Simulation summary

vanadium(III) oxyfluoride [R-3m] / MACE-MPA-0 (machine-learned potential) / energy difference ΔE with respect to the R-3 phase -11.17 meV atom⁻¹
paraelectric lithium niobate [R-3c] / vdW-DF-cx / energy difference ΔE with respect to the R-3 phase 11.61 meV atom⁻¹
perovskite TiFeO3 / MACE-MPA-0 (machine-learned potential) / energy difference ΔE with respect to the R-3 phase 71.29 meV atom⁻¹
potassium metaantimonate [Pnma] / r2SCAN+D3(BJ) (remark: doubtful: it includes the strain energy of another functional's geometry) / energy difference ΔE with respect to the R-3 phase 68.20 meV atom⁻¹
NaNbO3 [R3c] / PBEsol / energy difference ΔE with respect to the R-3 phase 3.12 meV atom⁻¹